Calculations on an O vacancy in amorphous InGaZnO4 of low density (5.53 g/cm³) (168-atom sample no. 5, Fermi level at the conduction band minimum, against ½O2) with r2SCAN meta-GGA (remark: a learned potential made the glass; not checked against measurements) yield an E<sub>form</sub> (q = 0, most stable site) of 2.77 eV.
Calculations on V_O in amorphous In-Ga-O (In:Ga = 1:1 at. ratio) (180-atom sample no. 6, Fermi level at the conduction band minimum, against ½O2) with HISS (remark: a learned potential made the glass; not checked against measurements) yield an E<sub>form</sub> (q = +2, most stable site) of 2.53 eV and an E<sub>form</sub> (q = 0, most stable site) of 3.10 eV.
With HISS, we obtain for interstitial hydrogen in amorphous indium gallium zinc oxide (In:Ga:Zn = 1:1:2) (162-atom sample no. 7, Fermi level at the conduction band minimum, against ½H2) (remark: a learned potential made the glass; not checked against measurements; includes a lasting rearrangement of the glass) a most-stable-site formation energy (charge -1, OH plus two adjacent trapped electrons) of -0.27 eV.
Calculations on V_O in amorphous Ga-Zn-O (Ga:Zn = 5:1 at. ratio) (174-atom sample no. 6, Fermi level at the conduction band minimum, against ½O2) with HISS (remark: a learned potential made the glass; not checked against measurements) yield an E<sub>form</sub> (q = +2, most stable site) of 4.75 eV and an E<sub>form</sub> (q = 0, most stable site) of 3.08 eV.
Calculations on H interstitial in amorphous In<sub>2</sub>O<sub>3</sub> (180-atom sample no. 7, Fermi level at the conduction band minimum, against ½H2) with HSE06 hybrid DFT (remark: a learned potential made the glass; not checked against measurements; corrected for the glass's own relaxation) yield an E<sub>form</sub> (q = +1, most stable site) of -1.32 eV.
With r2SCAN meta-GGA, we obtain for interstitial H in amorphous In-Ga oxide (In:Ga = 1:5) (180-atom sample no. 5, Fermi level at the conduction band minimum, against ½H2) (remark: a learned potential made the glass; not checked against measurements) an E<sub>form</sub> (q = +1, most stable site) of -0.66 eV and a defect formation energy at the lowest-energy site (q = -1, only the hydride counted for q = -1) of 0.53 eV.
Calculations on interstitial H in amorphous In-Ga oxide (In:Ga = 2:1) (180-atom sample no. 3, Fermi level at the conduction band minimum, against ½H2) with r2SCAN meta-GGA (remark: a learned potential made the glass; not checked against measurements) yield an E<sub>form</sub> (q = +1, most stable site) of -1.50 eV and a defect formation energy at the lowest-energy site (q = -1, only the hydride counted for q = -1) of 1.18 eV.
Calculations on interstitial hydrogen in amorphous indium gallium zinc oxide (In:Ga:Zn = 2:3:1) (174-atom sample no. 6, Fermi level at the conduction band minimum, against ½H2) with r2SCAN meta-GGA (remark: a learned potential made the glass; not checked against measurements; includes a lasting rearrangement of the glass) yield a most-stable-site formation energy (charge -1, OH plus two adjacent trapped electrons) of -0.28 eV.
With r2SCAN meta-GGA, we obtain for interstitial hydrogen in amorphous indium gallium zinc oxide (In:Ga:Zn = 3:1:2) (mean over samples, Fermi level at the conduction band minimum, against ½H2) (remark: a learned potential made the glass; not checked against measurements) an E<sub>form</sub> (q = +1, most stable site) of -1.45 eV and a defect formation energy at the lowest-energy site (q = -1, only the hydride counted for q = -1) of 0.94 eV.
With HISS, we obtain for V_O in amorphous In-Zn-O (In:Zn = 1:5 at. ratio) (mean over samples, Fermi level at the conduction band minimum, against ½O2) (remark: a learned potential made the glass; not checked against measurements) an E<sub>form</sub> (q = +2, most stable site) of 2.72 eV and an E<sub>form</sub> (q = 0, most stable site) of 2.83 eV.
Calculations on oxygen vacancy in 5:1:3 amorphous In-Ga-Zn oxide (In:Ga:Zn cation ratio) (168-atom sample no. 5, Fermi level at the conduction band minimum, against ½O2) with HSE06 (relaxed in HSE06) (remark: a learned potential made the glass; not checked against measurements; corrected for the glass's own relaxation) yield an E<sub>form</sub> (q = 0, most stable site) of 2.21 eV.
Calculations on oxygen vacancy in 1:1:4 amorphous In-Ga-Zn oxide (In:Ga:Zn cation ratio) (156-atom sample no. 1, Fermi level at the conduction band minimum, against ½O2) with HISS (remark: a learned potential made the glass; not checked against measurements) yield an E<sub>form</sub> (q = +2, most stable site) of 3.20 eV and an E<sub>form</sub> (q = 0, most stable site) of 2.78 eV.